Calculations on RuNiGeSi in P2$_{1}$ (uniaxially strained by -0.5% along [010]) with PBEsol yield a cell length a of 4.643 Å, a unit-cell edge length b of 4.612 Å, a cell length c of 4.701 Å, a crystallographic density D$_{x}$ of 8.594 g/cm^3, a mean NN distance of 2.398 Å and a shortest center-to-vertex distance in the Si coordination polyhedron of 2.402 Å.